DFT results

We ran DFT (PBEsol) on Sc2CO (P-6m2) and found that its crystal density is 3.557 g/cc, its ⟨dNN⟩ is 2.177 angstrom, its cell length a is 3.771 angstrom, its unit-cell parameter c is 4.470 angstrom and its avg. NN distance at the Sc site (5 neighbors) is 2.200 angstrom. We ran MACE-MPA-0 (machine-learned potential) on CdSnN2 (R3m) and found that its C44 is 31.78 GPa, its Poisson's ratio from the Hill-averaged bulk and shear moduli is 0.360, its longitudinal wave velocity of the polycrystalline aggregate is 5.094 km s⁻¹, its aggregate shear-wave velocity VS is 2.381 km s⁻¹ and its Debye temperature from elastic constants is 314.9 K. When a sheet of MnSb2F12 (+1.5% uniaxial strain in its plane, at right angles to a shortest lattice vector, other dimensions held) is calculated with DFT (PBEsol), the ionization potential is 7.9 eV. When the Co-Cu compound CoCu3 (Pmmm) (biaxial ε∥ = +3%, (001) plane) is calculated with MEAM (force field), the atomic volume is 12 Å³ per atom. We ran r2SCAN+D3(BJ) on GdAs (Fm-3m) and found that its enthalpy of formation is -1.8 eV/atom. Experiment gives it a formation enthalpy of -74.4 kcal/mol (NaCl structure). When a sheet of TaSnSe4 is calculated with DFT (PBEsol), the ⟨dNN⟩ is 2.611 angstrom, the height difference Δz between the highest and lowest atoms is 3.386 angstrom, the cell length a is 3.499 angstrom, the b-axis lattice constant is 6.605 angstrom and the avg. NN distance at the Sn site (6 neighbors) is 2.840 angstrom. When the scandium lutetium titanium oxide ScLuTi2O6 (P-3m1) (at p = 5 GPa) is calculated with DFT (PBEsol), the cell length a is 3.332 angstrom, the unit-cell parameter c is 11.82 angstrom, the crystal density is 6.012 g/cc, the ⟨dNN⟩ is 1.994 angstrom and the avg. NN distance at the Ti site (5 neighbors) is 1.947 angstrom. We ran DFT (PBE) on Ru3Al (Immm) and found that its atomic volume is 14 Å³ per atom. We ran DFT (r2SCAN) on the silver iron indium fluoride AgFeInF6 (P321) and found that its total magnetic moment per atom is 0.4 μ_B/atom. When PtAgCu3 (R3m) is calculated with DFT (PBE), the cell length a is 2.734 angstrom, the unit-cell parameter c is 32.59 angstrom, the crystal density is 11.66 g/cc, the ⟨dNN⟩ is 2.633 angstrom, the shortest Pt–neighbor distance in the first coordination shell is 2.680 angstrom and the distance from Pt to its farthest first-shell neighbor is 2.734 angstrom. When SiGeO4 (Cmmm) is calculated with SevenNet-0 (machine-learned potential), the wavenumber of the lowest-lying optical phonon at the Brillouin zone centre (negative if imaginary) is 200.9 cm-1. When MgCdZn2O4 (Pm) is calculated with DFT (PBE), the calculated band-gap energy is 0.9 eV. When the hafnium zirconium tantalum selenide HfZrTa2Se8 (P2/m) is calculated with PET-OMAD-S (machine-learned potential) (remark: doubtful: it includes the strain energy of another functional's geometry), the enthalpy of formation is -1.0 eV/atom. When FeNiC2O6 (R-3) is calculated with vdW-DF-cx (remark: not the ground state), the N(E) within ~0.2 eV of EF is 0.755 states/eV per atom, the spin polarization near EF is -41.93 % and the largest local magnetic moment (spin contribution) is 3.613 Bohr magnetons. We ran DFT (PBEsol) on SiGe2N4 (I-42d) (biaxial ε∥ = -1.5%, (001) plane) and found that its atomic volume is 11 Å³ per atom. We ran DFT (PBEsol) on the Ir-Co compound IrCo (R-3m) (biaxial ε∥ = +0.5%, (0001) plane) and found that its total magnetic moment per atom is 0.0 μ_B/atom. When the Au-Cu-Fe-Bi compound AuCuFe2Bi2 (P-4m2) is calculated with DFT (PBE), the atomic volume is 19 Å³ per atom. When MoReS2Se2 (Cm) is calculated with PBE+D3(BJ), the shortest Mo–neighbor distance in the first coordination shell is 2.394 angstrom and the distance from Mo to its farthest first-shell neighbor is 2.561 angstrom. We ran DFT (PBEsol) on Li2BiNbO6 (P4/m) and found that its wavenumber of the lowest-lying optical phonon at the Brillouin zone centre (negative if imaginary) is -220.6 cm-1. When Mo (Im-3m) is calculated with DFT (PBE), the incompressibility is 258 GPa. Experimentally, Mo (Im-3m) has a bulk modulus of 261.2 GPa. When face-centered cubic Pt is calculated with DFT (PBE), the N(E) within ~0.2 eV of EF is 1.882 states/eV per atom, the average vF is 4.090 10⁵ m/s, the G_Hill is 51.98 GPa, the modulus of elasticity (Hill average) is 145.7 GPa, the C11 is 301.7 GPa and the C12 is 219.4 GPa. In the lab, it shows a shear modulus of 60.9 GPa (fcc), a Young's modulus of 168 GPa (isotropic), a C11 of 346.7 GPa (fcc, 298 K) and a C12 of 251 GPa (fcc). When V2Se5 (I4/mmm) is calculated with PET-OMAD-S (machine-learned potential), the C11 is 55.99 GPa, the C12 is 87.30 GPa, the C13 is 36.97 GPa, the C33 is 42.07 GPa and the C44 is 7.40 GPa. When TiWSi4 (F222) is calculated with MACE-MPA-0 (machine-learned potential) (remark: without LO-TO splitting), the top zone-centre optical mode is 391 cm-1. When the hafnium vanadium nitride HfVN2 (P4/mmm) (magnetic moments reversed on every other (001) plane) is calculated with DFT (PBEsol), the atomic volume is 10 Å³ per atom. When the lithium vanadium oxide LiV2O4 (P21/m) is calculated with vdW-DF, the N(E) within ~0.4 eV of EF is 0.540 states/eV per atom, the spin polarization near EF is 98.62 % and the largest local magnetic moment (spin contribution) is 1.439 Bohr magnetons. We ran GLLB-SC on the rubidium silver telluride Rb5AgTe3 (P-62m) (at p = 2 GPa) and found that its electron effective mass is 0.35 m₀. When the silver chromium sulfide AgCrS2 (R3m) (ferromagnetically ordered) is calculated with DFT (r2SCAN), the total magnetic moment per atom is 0.8 μ_B/atom. When P4S5 (P21/m) (+1.5% uniaxial strain along [001]) is calculated with PBE0, the calculated band-gap energy is 4.1 eV. When the Sc-Mn-Sn compound Sc3Mn3Sn2 (P-6m2) is calculated with DFT (PBE), the enthalpy of formation is -0.1 eV/atom. When the tin zinc oxide SnZnO2 (P3m1) (at p = 10 GPa) is calculated with DFT (PBE), the calculated band-gap energy is 0.0 eV. When wurtzite InN (P63mc) is calculated with mBJ, the calculated band-gap energy is 0.9 eV. Measurements on InN (P63mc) find a band gap of 0.7 eV (approximate). When the nickel silicide Ni2Si (I4/mmm) (using the Pt2Si cell parameters) is calculated with DFT (PBE), the N(E) within ~0.2 eV of EF is 0.679 states/eV per atom, the average vF is 4.621 10⁵ m/s and the largest local magnetic moment (spin contribution) is 0.000 Bohr magnetons.